r²SCAN+D3(BJ) gives baria (BaO) (space group #129) (remark: doubtful) a length of lattice vector a of 4.650 Å and a unit-cell parameter c of 3.687 Å. PBE predicts that OsRu3P8 (space group C2/m) (remark: doubtful: it includes the strain energy of another functional's geometry) has a formation enthalpy of -0.6 eV per atom.